* adsorbed W monomer on I-modified Cu(111) (¼ ML I): RPBE (remark: the same calculation in r2SCAN+rVV10 missed its lab check on metal adatoms; the adatom is metastable, as it's lower once it enters or rearranges the surface; functionals disagree on its spin; the added element's arrangement is assumed) E_ad, free-atom reference (negative for exothermic adsorption) -4.279 eV
* lone O adatom on bare anatase TiO₂(101): r2SCAN+rVV10 (remark: not checked against measurements) E_ad, free-atom reference (negative for exothermic adsorption) -2.148 eV
* one Al adatom on strained Rh(111) (ε_xx = ε_yy = +1.5%): r2SCAN+rVV10 (remark: this method missed its lab check on metal adatoms; the slab's magnetism may be an artefact) E_ad, free-atom reference (negative for exothermic adsorption) -4.842 eV
* In/β-Mo₂N(001) (single adatom, clean surface): r2SCAN+rVV10 (remark: this method missed its lab check on metal adatoms; the slab's magnetism may be an artefact) E_ad, free-atom reference (negative for exothermic adsorption) -3.136 eV
* single Al adatom on monolayer h-BN under 1.5% of biaxial tension: rev-vdW-DF2 (remark: the same calculation in r2SCAN+rVV10 missed its lab check on metal adatoms) E_ad, free-atom reference (negative for exothermic adsorption) -0.347 eV
* lone Co adatom on the Ga-alloyed Mo(110) surface, with Ga in 25% of top-layer sites: RPBE (remark: the same calculation in r2SCAN+rVV10 missed its lab check on metal adatoms; the added element's arrangement is assumed) E_ad, free-atom reference (negative for exothermic adsorption) -3.643 eV
* single Ga adatom on 1L-MoTe₂: r2SCAN+rVV10 (remark: this method missed its lab check on metal adatoms) E_ad, free-atom reference (negative for exothermic adsorption) -1.372 eV
* individual molybdenum adatom on a two-monolayer pseudomorphic titanium film on Ta(110): r2SCAN+rVV10 (remark: this method missed its lab check on metal adatoms; the added element's arrangement is assumed) E_ad, free-atom reference (negative for exothermic adsorption) -4.107 eV